Calculated properties

* Te₆ICl₂ (Cm, no. 8): r²SCAN+rVV10 formation energy from the elements -0.23 eV atom⁻¹
* Ca₃Cr₂O₅ (Immm, no. 71): DFT (r2SCAN) density 4.06 g/cm3, atomisation energy per atom 5.45 eV atom⁻¹